- bare Ge(100), with buckled dimers (p(2×2)), reaction Si3H8 → SiH(SiH3)2* + H*, 1.28 nm² cell: r2SCAN+rVV10 length of the Si-Ge bond created by the reaction, measured in the product 2.39 Å, length of the H-Ge bond created by the reaction, measured in the product 1.54 Å
- (2×1)-reconstructed Si0.5Ge0.5(100) with each dimer atom capped by one H, reaction Ge-H* + Si3H8 → Ge-SiH2(SiH3)* + SiH4, A = 1.22 nm² per cell: r2SCAN+rVV10 (remark: one random arrangement of the alloy) length of the Si-Ge bond created by the reaction, measured in the product 2.39 Å